A defect pair of scandium on the aluminum site and a vacant aluminum site (Sc_Al–Va_Al) in wurtzite AlN (P63mc, #186) (charge -2, spin 1/2, about C1 symmetry, nucleus: Al with 4 N at 1.87 to 1.90 Å, 1.87 Å from the atom with the most spin, the higher in isotropic coupling's size of 2 such) was studied in PBEsol on HSE06 geometries, where its ²⁷Al quadrupolar coupling constant equals 3.77 MHz and its ∫(ρ↑ − ρ↓) dV over the atom's Voronoi cell equals 0.003 electrons.

Within CCSD(T)//ωB97X-D3(BJ), the gas-phase dissociation WCl5(NH2) → WCl5 + NH2 (remark: not checked against measurements; some of this molecule's thresholds have a large triples correction) is found to have a bond dissociation energy at 0 K of 2.35 eV.

interstitial O near the interface of orthorhombic Hf0.5Zr0.5O2(100) on amorphous SiO2 (0.2 Å into the orthorhombic Hf0.5Zr0.5O2 from interface 1, bonded to 1 Hf + 2 Zr at charge +1, bonded to 1 Hf + 2 Zr at charge -2) was studied in r2SCAN (remark: one site in one model; the defect moves or rebonds away from this site; the same calculation in HSE06 missed its lab check), where its effective correlation energy U_eff at charge state 0 equals 0.79 eV and its effective correlation energy U_eff at charge state -1 equals -1.25 eV.

Within PBEsol, Al-substituting Ta at the [001] symmetric tilt Σ5 (310) grain boundary in CsCl-type IrAl (one solute per 0.85 nm² of boundary area) (remark: not checked against measurements) is found to have a minimum segregation energy over all sites, relative to a substitutional site in bulk IrAl (negative if bound) of -1.56 eV.

an intermediate of the gas-phase ligand exchange Ni(CH2CHCH2)Cp + SiH2I2 → NiCpI + SiH2ICH2CHCH2 (singlet, containing the reactant's Ni–C bond and the product's Ni–I bond but no other reacting bond) was studied in ωB97X-D3(BJ), where its S_rel (298 K, 1 bar, separated reactants as zero) equals -175.7 J/(mol K), its d(Ni–Si) of the additional bond between the reactants equals 2.21 Å, its Mayer bond index of the additional Ni–Si bond joining the two reactants equals 0.68 and its sum of Hirshfeld charges on the atoms of the first reactant equals 0.17 e.

gaseous AlH2(NHMe) (name: dihydrido(methylamido)aluminium) was studied in binary-encounter-Bethe (BEB) theory on G0W0 levels//ωB97X-D3(BJ) (remark: this method missed its lab check), where its maximum total ionisation cross section by electron impact equals 9.63 Å².

gaseous NiMe2(tmeda) (name: dimethyl(tetramethylethylenediamine)nickel) was studied in G0W0@ωB97X-D3(BJ)//ωB97X-D3(BJ) (remark: not checked against measurements), where its vertical ionization energy from occupied level 25 (counted from the HOMO, degenerate levels as one) equals 20.8 eV, its vertical ionization energy from occupied level 26 (counted from the HOMO, degenerate levels as one) equals 22.1 eV, its vertical ionization energy from occupied level 27 (counted from the HOMO, degenerate levels as one) equals 23.4 eV, its vertical ionization energy from occupied level 28 (counted from the HOMO, degenerate levels as one) equals 24.7 eV, its vertical ionization energy from occupied level 29 (counted from the HOMO, degenerate levels as one) equals 28.9 eV and its vertical ionization energy from occupied level 30 (counted from the HOMO, degenerate levels as one) equals 29.6 eV.

Within PBEsol on HSE06 geometries, a defect pair of lutetium on the hafnium site and niobium on the hafnium site (Lu_Hf–Nb_Hf) in monoclinic HfO2 (P21/c, #14) (charge +1, spin 1/2, about C1 symmetry, nucleus: Nb with 7 O at 1.89 to 2.25 Å, part of the defect, 3.7 Å from the atom with the most spin) (remark: not checked against measurements; the sign means little, as η is near 1) is found to have a nuclear quadrupole coupling constant for niobium-93 of -66.0 MHz.

Within PBEsol on r2SCAN geometries, one impact of a neutral 50 eV Ar atom on amorphous Si3N4 with NH2 and NH (rearranged configuration) (normal incidence, b = 1.32 Å and 1.86 Å to N atoms at 3.1 Å and 2.8 Å below the top respectively, T_s = 0 K, taken at maximum projectile force) (remark: not checked against measurements; one trajectory, not a mean; a learned potential made the glass) is found to have a PE vs. resting slab + distant projectile of 24.68 eV.

V_O defect in amorphous In-Ga-Zn oxide, In/Ga/Zn = 5/1/6 (25 electron-trapping sites sampled, Fermi level at the CBM) was studied in HSE06 (relaxed in HSE06) (remark: a learned potential made the glass; not checked against measurements), where its site fraction with stable q = +2 equals 68 % and its site fraction with stable q = 0 equals 32 %.

the gas-phase formation of SiH4 and BH2F from SiH3F and BH3 via ligand exchange was studied in ωB97M-V//ωB97X-D3(BJ) (remark: not checked against measurements), where its activation enthalpy ΔH‡ at 298 K for the singlet pathway from isolated reactants equals 45.2 kJ mol⁻¹.

Within r2SCAN+rVV10, N2O adsorbed on Ge(100)-(2×1), with one OH and one H on each dimer, and every OH on the same side of the row (coverage 0.78 per nm², reacted: split into N2 (unbound) and O (on Ge), 1 N-O bond opened) (remark: not checked against measurements; other products may be lower) is found to have a reactive adsorption energy E_ads vs. gas-phase adsorbate (more negative = stronger binding) of -3.29 eV.

Within RPBE on rescaled r2SCAN geometries, a phosphorus interstitial (P_i) in hexagonal Si2Ta (P6222, #180) (energetically preferred site, P with 4 Si and 4 Ta neighbors, PH3 as the P source, H2 released) (remark: not checked against measurements) is found to have a heat of solution without zero-point correction of 4.17 eV and a ΔE_sol (with r2SCAN ZPE correction) of 4.01 eV.

aqueous-phase oxidation of the Si-Si bond of SiH3-SiH3 (Si cluster model) by H2O2 (with 2 extra water molecules treated explicitly, 1 mol L⁻¹ etchant, oxidation via a multistep mechanism) was studied in ωB97M-V/SMD//B3LYP-D4 (remark: this method missed its lab check), where its in vacuo electronic energy contribution to the free energy of activation at 25 °C equals 128.1 kJ mol⁻¹, its implicit solvation term in ΔG‡ (25 °C) equals -51.5 kJ mol⁻¹, its vibrational zero-point term in the activation Gibbs energy at T = 25 °C equals 0.6 kJ mol⁻¹, its thermal enthalpy part of the Gibbs energy barrier at 25 °C equals 2.0 kJ mol⁻¹ and its -TΔS term in the Gibbs free energy barrier at 25 °C equals 38.8 kJ mol⁻¹.

Within r2SCAN, oxygen vacancy near the a-La2O3/a-HfO2 interface (distance to interface 2 = 5.2 Å, in a-HfO2, Hf coordination number 3) (remark: one site in one model; not converged with the cell's size; the same calculation in HSE06 missed its lab check) is found to have an effective correlation energy U_eff at charge state -1 of 0.25 eV.

single K atom on unsupported 1H-phase MoTe2 monolayer with one Mo atom removed was studied in HSE06+rVV10 on r2SCAN+rVV10 geometries (remark: the same calculation in r2SCAN+rVV10 missed its lab check), where its adsorption energy at the most stable site, relative to the isolated atom (positive = bound) equals 2.43 eV, its relative energy of the permeation transition state (reference: isolated atom) equals 0.27 eV, its energy relative to an adatom on the pristine sheet at its deepest site equals -0.86 eV and its energy of the penetration transition state referenced to the adatom on the pristine sheet equals 1.83 eV.